Calculated properties

Calculations on a (110) slab of Ge4 Nb1 Ti1 (space group F222) (6.6 Å thick film) with GGA-PBE yield a workfunction of 4.34 eV. Calculations on Cs2 La1 Te6 Y1 Zn2 (space group C2/m) with GGA-PBE yield a V/N of 39.0 Å3/atom. Calculations on Ta6C2N (space group P312) with GGA-PBE yield a mass density of 15.06 g/cm^3, an average nearest-neighbor distance of 2.176 Å, a lattice parameter a of 5.380 Å, a length of lattice vector c of 4.943 Å, an average distance from N to its 6 nearest neighbors of 2.174 Å and an average distance from C to its 6 nearest neighbors of 2.182 Å. With HSE06, we obtain for a neutral interstitial fluorine atom (F_i) in Bi1 Fe1 O2 S1 (space group P4mm) (simulation box of 30 atoms) a calculated energy gap between occupied and unoccupied states of 0.989 eV, a net magnetic moment of the simulation cell (spin only) of 1 μ_B and a largest on-site spin moment of 3.862 μ_B. Calculations on a freestanding sheet of Bi2 Br3 I3 (space group Cm) (layer count 2) with PBE+D3(BJ) yield an electron band mass of 0.42 mₑ. Calculations on a neutral vacant oxygen site (Va_O) (next to 3 Cd and 3 Mg) in Cd2 Mg1 O3 (space group P-3m1) (simulation box of 24 atoms) with GGA-PBE yield an average outward movement of the atoms coordinating the defect site of 0.004 Å and a maximum host-atom displacement of 0.152 Å. Calculations on Al4Sb3As (space group P-43m) with GW (G₀W₀@PBE) yield a calculated electronic band gap of 1.40 eV. With GGA-PBEsol, we obtain for Co1 Ni3 Ru1 Si10 (space group Imm2) a V/N of 13.2 Å3/atom.